crystal, functional, remark, result
isolated Al adatom on Al(111) with in-surface Ga at a concentration of 1/4 ML, transition-state theory on PBEsol with r²SCAN+rVV10's prefactor, "not checked against measurements; the added element's arrangement is assumed; the prefactor is assumed, and may be tenfold off", rate per path of exchange with a surface atom (25 °C) 460000 s⁻¹; rate per path of exchange with a surface atom (100 °C) 1.1e+07 s⁻¹; rate per path of exchange with a surface atom (250 °C) 3.9e+08 s⁻¹; rate per path of exchange with a surface atom (400 °C) 2.9e+09 s⁻¹
one adsorbed Os atom on an Au(100) substrate, transition-state theory on r²SCAN+rVV10, "this method missed its lab check on barriers; the adatom is metastable, as it's lower once it enters or rearranges the surface; the prefactor is assumed, and may be tenfold off; only a scale, as the barrier is under 3 kT", rate per path of exchange with a surface atom (250 °C) 1.9e+11 s⁻¹; rate per path of exchange with a surface atom (400 °C) 3.7e+11 s⁻¹